* NaLiBe2As2 (space group P4/nmm): r²SCAN formation enthalpy -0.54 eV per atom
* AgCuO2 (space group P21/c): r²SCAN calculated E_gap 0.05 eV
* Zn4B6O12S (space group I-43m): DD-r²SCANH with spin-orbit coupling lowest direct band-to-band transition energy minus band gap in DD-r2SCANH 0.00 eV
* rhombohedral YAl3(BO3)3(OH)3 (space group R3): r²SCAN+rVV10 formation enthalpy -2.70 eV per atom
* tetragonal CuBe4O5 (space group P4_2/mmc): r²SCAN+U mass per unit volume 3.94 g/cm^3, decomposition energy (negative if stable) 23 meV per atom
* hexagonal VWSe2S2 (space group P-6m2): r²SCAN+U+rVV10, with HSE06's ε∞ frequency of the highest optical mode at the Γ point (LO–TO splitting included) 428 1/cm, maximum principal refractive index n_max 4.10
* rhombohedral AgSbTe3 (space group R-3m): r²SCAN+D4 mass per unit volume 7.15 g/cm^3, decomposition energy (negative if stable) 50 meV per atom, Fermi-level density of states 0.49 per eV per atom
* triclinic Si3PON5 (space group P1): GGA-PBEsol hole self-trapping energy from the ab initio polaron equations 0.54 eV, STH level depth (ab initio polaron equations) 1.54 eV, r.m.s. localization radius √⟨r²⟩ of the self-trapped hole 2.1 Å, max. atomic displacement around the STH 0.33 Å, electron self-trapping energy E_ST (ab initio polaron equations) 0.00 eV, electron polaron level depth from the polaron equations 0.00 eV